First-principles data

When valence-band holes in KSrAsO4·8H2O (I41md) is calculated with r²SCAN+SOC (remark: The holes are so heavy that they may hop rather than move in bands, which the calculation assumes), the largest ratio of power factor to scattering time at 300 K is 2.8 ×10¹⁰ W/(m K² s), the largest ratio of power factor to scattering time at 600 K is 2.4 ×10¹⁰ W/(m K² s) and the largest ratio of power factor to scattering time at 900 K is 1.8 ×10¹⁰ W/(m K² s).
We ran r²SCAN+U and HSE06 on Al2 Mn1 O8 W1 (Cmmm) and found that its static εr is 28.6.
We ran HSE06+SOC on B1 Te1 (R-3m) and found that its conductivity-to-relaxation-time ratio (undoped, a direction, 900 K) is 0.00012 ×10¹⁸ per Ω m s and its undoped electrical conductivity over relaxation time along the c axis at 900 K is 4.1e-05 ×10¹⁸ per Ω m s.
When valence-band holes in Mg2 N3 Ta1 (C2/m) is calculated with r²SCAN+SOC, the thermoelectric power at 900 K and a carrier density of 1e+18 cm⁻³ is 736 uV/K, the thermoelectric power at 900 K and a carrier density of 1e+19 cm⁻³ is 539 uV/K, the thermoelectric power at 900 K and a carrier density of 1e+20 cm⁻³ is 346 uV/K and the thermoelectric power at 900 K and a carrier density of 1e+21 cm⁻³ is 174 uV/K.
We ran r²SCAN+U on Ba1 Ca1 Cr1 F7 (P2/c) and found that its V/N is 14.0 Å³/atom.
We ran r²SCAN+SOC on Tl4O3 (P21/m) (remark: The undoped crystal's own electrons and holes change the coefficient by 10 μV/K or more up to 10¹⁹ per cm³ at 900 K, and the second set's often at heavier doping and lower temperature too. Those values hang on the gap, and on giving electrons and holes the same relaxation time. r2SCAN usually makes a gap too narrow. HSE06 gives these bands a gap of 1.19 eV) and found that its intrinsic Seebeck coefficient at 600 K is -440 uV/K and its intrinsic Seebeck coefficient at 900 K is -356 uV/K.
When valence-band holes in Cu3 Na1 Te2 (R-3m) is calculated with HSE06+SOC, the largest ratio of power factor to scattering time at 300 K is 3.8 ×10¹⁰ W/(m K² s), the largest ratio of power factor to scattering time at 600 K is 14 ×10¹⁰ W/(m K² s) and the largest ratio of power factor to scattering time at 900 K is 33 ×10¹⁰ W/(m K² s).
We ran r²SCAN+U on Cr1 F6 Mg1 (R-3) (evaluated at temperature T = 600 K) and found that its a-axis lattice thermal conductivity of a single 100 nm grain is 2.7 W/(m K), its lattice thermal conductivity κL of an individual 100 nm crystallite along the b axis is 2.7 W/(m K) and its lattice thermal conductivity along the c axis within a single 100 nm grain is 3.5 W/(m K).
We ran DFT (r2SCAN) on Ge1 La1 O6 Sb1 (P312) (evaluated at temperature T = 300 K) and found that its 50% thermal conductivity accumulation frequency at 100 nm grain size is 85 cm-1 and its 90% thermal conductivity accumulation frequency at 100 nm grain size is 300 cm-1.
When Cu1 K1 Se3 Zr1 (Cmcm) is calculated with r²SCAN+SOC (remark: The undoped crystal's own electrons and holes change the coefficient by 10 μV/K or more up to 10¹⁹ per cm³ at 600 K and up to 10¹⁹ at 900 K, and the second set's often at heavier doping and lower temperature too. Those values hang on the gap, and on giving electrons and holes the same relaxation time. r2SCAN usually makes a gap too narrow. HSE06 gives these bands a gap of 0.96 eV), the thermopower of the undoped material at 300 K assuming DOS-proportional scattering is 634 uV/K, the thermopower of the undoped material at 600 K assuming DOS-proportional scattering is 329 uV/K and the thermopower of the undoped material at 900 K assuming DOS-proportional scattering is 205 uV/K.
We ran DFT (r2SCAN) on S4 Sr1 Y2 (Pnma) and found that its average frequency weighted by the Sr partial VDOS is 105 cm-1, its average frequency weighted by the Y partial VDOS is 148 cm-1 and its average frequency weighted by the S partial VDOS is 222 cm-1.
We ran DFT (r2SCAN) on SrNb4O11 (P6322) and found that its powder SHG coefficient is 0.00 pm/V and its maximum SHG coefficient d for parallel pump and harmonic polarizations is 0.00 pm/V.
We ran r²SCAN+rVV10 on As1 Cl1 Hg3 S4 (P63mc) and found that its phonon contribution to the Helmholtz free energy (T = 50 K) is 28 meV per atom, its phonon contribution to the Helmholtz free energy (T = 100 K) is 21 meV per atom, its phonon contribution to the Helmholtz free energy (T = 200 K) is -4 meV per atom, its phonon contribution to the Helmholtz free energy (T = 298 K) is -41 meV per atom, its phonon contribution to the Helmholtz free energy (T = 600 K) is -195 meV per atom and its phonon contribution to the Helmholtz free energy (T = 1000 K) is -459 meV per atom.
We ran DFT (r2SCAN) on Bi1 Gd3 O7 (P-1) (evaluated at temperature T = 600 K) and found that its a-axis lattice thermal conductivity of a single 100 nm grain is 1.5 W/(m K), its lattice thermal conductivity κL of an individual 100 nm crystallite along the b axis is 1.6 W/(m K) and its lattice thermal conductivity along the c axis within a single 100 nm grain is 1.6 W/(m K).
When Pt2 W1 (Immm) is calculated with DFT (r2SCAN), the dω_max/dP is 1.2 cm-1/GPa, the Grueneisen coefficient of the highest-lying vibrational mode is 2.10, the lowest mode gamma of vibrations at 50 cm-1 or higher is 2.1 and the bulk modulus (K) is 314 GPa.
We ran DFT (r2SCAN) on huntite-type NdGa3(BO3)4 (remark: 4f levels left out) and found that its theoretical band gap is 5.43 eV.